Compound; Space group; Case; lab value; Method; Remark; Result
interstitial Zn atom in Si-rich hydrogenated amorphous silicon nitride (a-SiN:H) containing 13 at.% H; -; mean of per-cell minimum-energy sites; -; DD-PBE0 on r²SCAN geometries; "not checked against measurements; the glass is a bond-switching model"; ε(2+/0) − Ev 1.22 eV
zinc-blende SiGe; -; cadmium replacing silicon, ordered compound, not a random alloy, M_tot(q = -1) = 1 μB, M_tot(q = -2) = 0 μB; -; DD-r²SCAN; -; "ε(-/2-) − Ev 0.55 eV; Ec − ε(-/2-) 0.55 eV"
triclinic hafnium zirconate; P-1; titanium interstitial, ordered alloy; -; HSE06; "a lower state may be missing; less sure for a partly filled d or f shell; the host's gap may be too narrow; this method missed its lab check"; "ε(4+/3+) − Ev 2.36 eV; Ec − ε(4+/3+) 3.09 eV; ε(3+/2+) − Ev 3.19 eV; Ec − ε(3+/2+) 2.26 eV; ε(2+/+) − Ev 4.08 eV; Ec − ε(2+/+) 1.36 eV"
4H-SiC; P63mc; N on C's site next to a vacancy of C, in its lowest form at each charge; -; r2SCAN; not checked against measurements; "ε(0/-) − Ev 1.78 eV; rate of change with pressure of ET − EV for the (0/-1) level 7 meV/GPa; pressure coefficient of EC − ε(0/-1) -5 meV/GPa"
monoclinic hafnium(IV) oxide; -; complex formed by strontium replacing hafnium and the hydrogen interstitial, spin state with total moment 1 μB for defect charge -2 and 0 μB for defect charge -3; -; HISS; "one charge is never the lowest (negative U); the pair isn't bound at some charges; this method missed its lab check"; "ε(2-/3-) − Ev 3.43 eV; Ec − ε(2-/3-) 3.15 eV"
alpha-aluminium trifluoride; -; copper interstitial; -; HSE06; "a lower state may be missing; less sure for a partly filled d or f shell; the host's gap may be too narrow; this method missed its lab check"; "ε(2+/+) − Ev 2.97 eV; Ec − ε(2+/+) 7.57 eV"
beta-trisilicon tetranitride; P6_3/m; rhodium interstitial, most favourable atomic arrangement for each defect charge; -; r2SCAN; not checked against measurements; "ε(0/-) − Ev 3.08 eV; rate of change with pressure of ET − EV for the (0/-1) level -2 meV/GPa; pressure coefficient of EC − ε(0/-1) 17 meV/GPa"
monoclinic Al3YN4; Cm; nickel replacing aluminum, ordered alloy, Wyckoff position 2a, coordinated by 4 N at an average distance of 1.96 Å; -; DD-RSH-CAM; "less sure for a partly filled d or f shell; an unsure finite-size correction; the carriers may be the host's own; a charge may not be stable; this method missed its lab check"; "ε(5+/4+) − Ev 0.43 eV; Ec − ε(5+/4+) 3.83 eV"
monoclinic gallium sesquioxide; -; titanium replacing gallium, most favourable atomic arrangement for each defect charge; -; HSE06; not checked against measurements; "ε(+/0) − Ev 3.51 eV; rate of change with pressure of ET − EV for the (+1/0) level 15 meV/GPa; pressure coefficient of EC − ε(+1/0) 31 meV/GPa"
sinoite (disilicon dinitride oxide); -; nickel interstitial; -; r²SCAN with HSE06 band edges; "a lower state may be missing; less sure for a partly filled d or f shell; a charge may not be stable; the host's gap may be too narrow"; "ε(0/-) − Ev 4.88 eV; Ec − ε(0/-) 1.74 eV; ε(-/2-) − Ev 5.11 eV; Ec − ε(-/2-) 1.50 eV"
B-diniobium pentoxide; C2/c; tantalum interstitial; -; DD-RSH-CAM; "a lower state may be missing; spin-orbit coupling matters here, and is left out; less sure for a partly filled d or f shell; an unsure finite-size correction; the guest may have taken a host atom's site; this method missed its lab check"; "ε(5+/3+) − Ev 4.09 eV; Ec − ε(5+/3+) 0.88 eV"
C_S in free-standing monolayer 2H-MoS2; -; -; -; r²SCAN+rVV10; such values missed their lab check; "ε(0/-) − Ev 1.29 eV; Ec − ε(0/-) 0.48 eV; ε(0/-1) vs. vacuum -4.87 eV"
an adatom of O on free-standing monolayer h-BN; -; -; -; dielectric-dependent range-separated hybrid r²SCAN; "a charge is only barely stable; such values missed their lab check"; "ε(-/2-) − Ev 7.70 eV; ε(-1/-2) vs. vacuum -0.15 eV"
cubic indium monophosphide; F-43m; carbon interstitial; -; HSE06; "a lower state may be missing; this method missed its lab check"; "ε(2+/+) − Ev 0.32 eV; Ec − ε(2+/+) 1.09 eV; ε(+/0) − Ev 0.83 eV; Ec − ε(+/0) 0.59 eV"
an adatom of H on free-standing monolayer 1T-ZrS2; -; -; -; HSE06; "depends on the cell's size; the carrier is lower when delocalised; the same atoms are lower as another defect; such values missed their lab check"; "ε(0/-) − Ev 2.18 eV; Ec − ε(0/-) -0.12 eV; ε(0/-1) vs. vacuum -4.93 eV"
1T-HfS2; P-3m1; interstitial F; -; r²SCAN+rVV10 with HSE06 band edges; a lower state may be missing; "ε(+/-) − Ev 0.59 eV; Ec − ε(+/-) 1.26 eV"
wurtzite AlN; P63mc; As on Al's site; -; r²SCAN with HSE06 band edges; "a charge may not be stable; the host's gap may be too narrow"; "ε(0/-) − Ev 4.62 eV; Ec − ε(0/-) 0.98 eV; ε(-/2-) − Ev 4.64 eV; Ec − ε(-/2-) 0.96 eV"
monoclinic Al7InN8; Cm; molybdenum replacing indium, ordered alloy; -; HSE06; "less sure for a partly filled d or f shell; the host's gap may be too narrow"; "ε(0/-) − Ev 4.23 eV; Ec − ε(0/-) 0.32 eV"
3C-gallium monophosphide; -; oxygen replacing phosphorus, spin state with total moment 0 μB for defect charge +1 and 1 μB for defect charge 0; GaP (F-43m): defect level above the valence band 1.453 eV (for O, donor, first electron, P site, optical threshold from valence band to 1S(A1), optical absorption threshold), defect level below the conduction band 0.897 eV (for O, donor); r2SCAN; "this level is far from its measurements; this method missed its lab check"; "ε(+/0) − Ev 1.05 eV; Ec − ε(+/0) 0.80 eV"
anosovite-type tritantalum pentanitride; -; boron interstitial; -; r²SCAN with HSE06 band edges + a hydrogenic model with r²SCAN's band mass; a lower state may be missing; "ε(3+/2+) − Ev 2.24 eV; Ec − ε(3+/2+) 0.03 eV; ε(2+/+) − Ev 2.26 eV; Ec − ε(2+/+) 0.01 eV; ε(+/0) − Ev 2.27 eV; Ec − ε(+/0) 0.00 eV"
B-ditantalum pentoxide; C2/c; ruthenium interstitial; -; DD-RSH-CAM; "not converged with the cell's size; a lower state may be missing; less sure for a partly filled d or f shell; an unsure finite-size correction; the carriers may be the host's own; a charge may not be stable; this method missed its lab check"; "ε(6+/5+) − Ev 0.52 eV; Ec − ε(6+/5+) 5.13 eV"
cubic zinc monoselenide; -; titanium interstitial; -; G0W0@r²SCAN + r²SCAN relaxation energies; "a lower state may be missing; less sure for a partly filled d or f shell; a charge may not be stable; an unsure finite-size correction; the host's gap may be too narrow; not converged with the cell's size; not checked against measurements"; ε(4+/3+) − Ev 0.43 eV
rutile tin(IV) oxide; -; titanium interstitial; -; HSE06; "a lower state may be missing; less sure for a partly filled d or f shell; the host's gap may be too narrow; this method missed its lab check"; "ε(4+/3+) − Ev 1.93 eV; Ec − ε(4+/3+) 0.93 eV"
In_Sn in free-standing monolayer SnO; -; -; -; rev-vdW-DF2; "an unsure charge correction; such values missed their lab check"; "ε(-/2-) − Ev 3.95 eV; Ec − ε(-/2-) -0.90 eV; ε(-1/-2) vs. vacuum -1.63 eV"
a vacancy of Mo beside an adatom of H in free-standing monolayer 2H-MoTe2; -; -; -; r²SCAN+rVV10; such values missed their lab check; "ε(2+/+) − Ev -0.52 eV; Ec − ε(2+/+) 1.69 eV; ε(+2/+1) vs. vacuum -5.59 eV"
C40 moly disilicide; -; chromium interstitial; -; DD-RSH-CAM; "an unsure finite-size correction; a lower state may be missing; less sure for a partly filled d or f shell; a charge may not be stable; this method missed its lab check"; "ε(0/-) − Ev 0.22 eV; Ec − ε(0/-) 0.14 eV; ε(-/2-) − Ev 0.26 eV; Ec − ε(-/2-) 0.10 eV"
rutile titanium(IV) oxide; P4_2/mnm; silver replacing titanium, spin-polarized, total moment 1 μB at charge state 0 and 0 μB at charge state -1, not the lowest-energy structure but a metastable one at charge state 0; -; HISS; "the spin is unsure; depends on the cell's size; this method missed its lab check"; "ε(0/-) − Ev 1.07 eV; Ec − ε(0/-) 3.08 eV"
ferroelectric orthorhombic zirconium(IV) oxide; -; aluminum interstitial; -; r²SCAN with HSE06 band edges; "a lower state may be missing; a charge may not be stable; the host's gap may be too narrow; the carriers probably lie mostly on the host's atoms"; "ε(+/0) − Ev 4.64 eV; Ec − ε(+/0) 0.85 eV; ε(0/-) − Ev 4.70 eV; Ec − ε(0/-) 0.80 eV"
wurtzite gallium mononitride; -; ruthenium replacing gallium, spin-polarized, total moment 3 μB at charge state 0 and 4 μB at charge state -1, not the lowest-energy structure but a metastable one at charge state 0; -; HISS; "a lower electronic state was found; the spin is unsure; this method missed its lab check"; "ε(0/-) − Ev 2.60 eV; Ec − ε(0/-) 1.46 eV"
Sb_In in free-standing monolayer InSe; -; -; -; rev-vdW-DF2; "its spin or shape changed in this method; such values missed their lab check"; "ε(+/0) − Ev 0.43 eV; Ec − ε(+/0) 1.04 eV; ε(+1/0) vs. vacuum -5.73 eV"
a vacancy of Se beside a vacancy of Se in the same plane in free-standing monolayer 2H-WSe2; -; -; -; dielectric-dependent range-separated hybrid r²SCAN; such values missed their lab check; "ε(0/-) − Ev 1.79 eV; Ec − ε(0/-) 0.79 eV; ε(0/-1) vs. vacuum -3.98 eV; ε(-/2-) − Ev 2.60 eV; Ec − ε(-/2-) -0.02 eV; ε(-1/-2) vs. vacuum -3.17 eV"
cubic Y2O3; Ia-3; As on O's site; -; HSE06; "the host's gap may be too narrow; not checked against measurements"; "ε(3+/+) − Ev 2.12 eV; Ec − ε(3+/+) 3.53 eV; ε(+/-) − Ev 3.46 eV; Ec − ε(+/-) 2.19 eV"